First-principles data

Formula	System	Functional	Remark	Result
gas-phase reaction SiBr2(CH3)2 → C2H6 + SiBr2	-	ωB97M(2)//PBE0-D3(BJ)	not checked against measurements	enthalpy of reaction at 298 K 206.7 kJ mol⁻¹
gas-phase reaction ZrCl3(O2CH) → ZrHCl3 + CO2	-	ωB97M-V//PBE0-D3(BJ)	not checked against measurements	enthalpy of reaction at 298 K 177.5 kJ mol⁻¹; Gibbs free energy change of the reaction at 298 K and 1 bar 135 kJ mol⁻¹; Gibbs free energy change of the reaction at 500 K and 1 bar 105 kJ mol⁻¹; Gibbs free energy change of the reaction at 700 K and 1 bar 75 kJ mol⁻¹
gas-phase reaction Mo(C6H6)(CO)3 → Mo(CO)3 + C6H6	-	ωB97M(2)//PBE0-D3(BJ)	not checked against measurements	enthalpy of reaction at 298 K 292.8 kJ mol⁻¹
gas-phase reaction Ga(OEt)3 + H2O → Ga(OH)(OEt)2 + EtOH	-	PBE0-D3(BJ)	not checked against measurements	enthalpy of reaction at 298 K 0.4 kJ mol⁻¹; ΔS_rxn at 298 K and 1 bar 34 J/(mol K)
homogeneous gas-phase protolytic reaction between SiH2I2 and CH3OH producing SiHI2OCH3 and H2	-	PBE0-D3(BJ)//ωB97X-D3(BJ)	-	ΔH_rxn at 298 K -94.0 kJ mol⁻¹
gas-phase formation of Pt(CH2CHCH2)Cl and Al(CH2CHCH2)Cl2 from Pt(CH2CHCH2)2 and AlCl3 via ligand exchange	-	CCSD(T)//ωB97X-D3(BJ)	not checked against measurements	ΔH_rxn at 298 K 123.5 kJ mol⁻¹
gas-phase reaction AlCl2(StBu) → AlCl2(SH) + Me2C=CH2	-	CCSD(T)//PBE0-D3(BJ)	not checked against measurements	enthalpy of reaction at 298 K 69.6 kJ mol⁻¹
gas-phase reaction Rh(Me-amd)(CO)2 → Rh(CO)2 + Me-amd	Me-amd: N,N'-dimethylacetamidinate	CCSD(T)//PBE0-D3(BJ)	not checked against measurements; the program warned about an electronic state	enthalpy of reaction at 298 K 414.1 kJ mol⁻¹
gas-phase reaction SiH(NMe2)3 + H2O → Si(NMe2)3(OH) + H2	-	PBE0-D3(BJ)	-	enthalpy of reaction at 298 K -95.5 kJ mol⁻¹; ΔS_rxn at 298 K and 1 bar -27 J/(mol K)
CuCl + Si2Cl6 → Cu(SiCl3) + SiCl4 (silylation, gas phase)	-	PBE0-D3(BJ)//ωB97X-D3(BJ)	not checked against measurements	ΔH_rxn at 298 K -37.1 kJ mol⁻¹
gas-phase reaction BHI2 → BHI + I	-	ωB97M-V//PBE0-D3(BJ)	not checked against measurements	enthalpy of reaction at 298 K 337.8 kJ mol⁻¹
the gas-phase reaction GeMe4 + H2S → GeMe3(SH) + CH4	-	ωB97M(2)//PBE0-D3(BJ)	not checked against measurements	enthalpy of reaction at 298 K -69.7 kJ mol⁻¹
gas-phase reaction HfI4 + SiH(NH2)3 → HfHI3 + SiI(NH2)3	second reactant: a molecular model of a hydride on nitride; surface modeled: silicon nitride	PBE0-D3(BJ)//ωB97X-D3(BJ)	not checked against measurements	ΔH_rxn at 298 K 94.3 kJ mol⁻¹
the gas-phase reaction GeH3(iBu) → GeH2 + isobutane	-	PBE0-D3(BJ)	not checked against measurements	enthalpy of reaction at 298 K 138.7 kJ mol⁻¹; ΔS_rxn at 298 K and 1 bar 142 J/(mol K)
gas-phase formation of MoO2(CH3)F and Al(CH3)2F from MoO2F2 and Al(CH3)3 via ligand exchange	-	r²SCAN-D4//ωB97X-D3(BJ)	not checked against measurements	ΔH_rxn at 298 K -70.2 kJ mol⁻¹
gas-phase reaction La(OiPr)3 → LaH(OiPr)2 + Me2CO	-	PBE0-D3(BJ)	not checked against measurements	enthalpy of reaction at 298 K 233.7 kJ mol⁻¹; ΔS_rxn at 298 K and 1 bar 177 J/(mol K)